First-principles data

r²SCAN+rVV10 run on SrVN2 [P4/nmm] finished: formation energy = -1.3 eV per atom
DFT-r2SCAN run on CsGaTeS [C2/m] finished: formation energy = -1.1 eV per atom
DFT-r2SCAN run on Mg4Ru3Pt9 [Pm-3m] finished: formation energy = -0.4 eV per atom
DFT-PBEsol run on Cu5Zr12N18 [P-62m] finished: formation energy = -1.2 eV per atom
r²SCAN+rVV10 run on Ca8MgCd3As4Te6 [P3m1] finished: formation energy = -1.4 eV per atom
DFT-HSE06 run on MgBe3S4 [Pmn21] finished: formation energy = -1.2 eV per atom
DFT-r2SCAN run on Ta2Pd2C [P-3m1] finished: formation energy = -0.5 eV per atom
DFT-r2SCAN run on Ti6Sn2B [Fm-3m] finished: formation energy = -0.4 eV per atom